Calculated properties

crystal; space group; theory; Cr–S nearest-neighbor distance [Å]; As–S nearest-neighbor distance [Å]; Na–S nearest-neighbor distance [Å]
Na2Cr2AsS6; C2/m, #12; r²SCAN; 2.40; 2.46; 2.86